DFT results

When interstitial Ti in stibnite antimony trisulfide is calculated with hybrid DFT (HSE06) (remark: this charge state isn't settled), the dNN(Ti–S) at q = +4 is 2.27 Å, the dNN(Ti–S) at q = +3 is 2.33 Å and the dNN(Ti–S) at q = -3 is 2.27 Å.